First-principles data

DFT-r2SCAN run on Sr2TmReO6 (Fm-3m) finished: Tm 5d orbital occupancy per atom = 1.4, normalized first moment of the occupied Tm 5d projected density of states about E_F = -5.21 eV, Re 5d orbital occupancy per atom = 4.3, normalized first moment of the occupied Re 5d projected density of states about E_F = -5.25 eV, O 2p orbital occupancy per atom = 5.0, normalized first moment of the occupied O 2p projected density of states about E_F = -4.67 eV
r2SCAN+rVV10 run on K2NaInCl6 (P21/c) finished: average Bader charge of K = 0.87 e, average Bader charge of Na = 0.88 e, average Bader charge of In = 1.76 e, average Bader charge of Cl = -0.73 e